Simulation summary

AgBi2S3F (P21/m) by PBEsol => formation energy -0.67 eV per atom
NbZr<sub>2</sub>S<sub>3</sub>Te<sub>3</sub> (P3m1, #156) by LAK (remark: doubtful: it includes the strain energy of another functional's geometry) => formation energy -1.11 eV per atom
Al4AsSb3 (Pc) by PBEsol => formation energy -0.17 eV per atom
SnCoRhSrSi (Imm2, #44) by PBEsol => formation energy -0.58 eV per atom
WTa<sub>3</sub>S<sub>6</sub> (R3, #146) by HSE06 (remark: doubtful: it includes the strain energy of another functional's geometry) => formation energy -0.82 eV per atom
Ga<sub>2</sub>Sc<sub>3</sub>Na<sub>3</sub>N<sub>6</sub> (P-6, #174) by LDA => formation energy -1.00 eV per atom
Zr<sub>3</sub>C (P6<sub>3</sub>22, #182) by PBEsol => formation energy -0.41 eV per atom
Sc2AlNbO7 (C2/m), C2/m order with 100% unlike pairs by SevenNet-l3i5 (machine-learned potential) => formation energy -3.08 eV per atom
Ti4MnPd3 (P4/mmm) by r2SCAN+rVV10 (remark: doubtful: it includes the strain energy of another functional's geometry) => formation energy -0.47 eV per atom
Ir<sub>3</sub>Ca<sub>2</sub>Si (R-3m, #166) by rSCAN (remark: doubtful: it includes the strain energy of another functional's geometry) => formation energy -0.69 eV per atom
Mn3Co (I4/mmm) by PBEsol => formation energy -0.02 eV per atom
Ni<sub>5</sub>CoSi<sub>3</sub> (I-4m2, #119) by HSE06 => formation energy -0.33 eV per atom
BaPO<sub>3</sub> (Fm-3m, #225) by PBEsol => formation energy -2.02 eV per atom
BeCd<sub>5</sub>S<sub>3</sub>Se<sub>3</sub> (P3m1, #156) by r2SCAN => formation energy -0.72 eV per atom
HgEu (R-3m, #166) by HSE06 (remark: doubtful: it includes the strain energy of another functional's geometry) => formation energy -0.36 eV per atom
BiSr<sub>2</sub>I (P4/mmm, #123) by WC => formation energy -1.45 eV per atom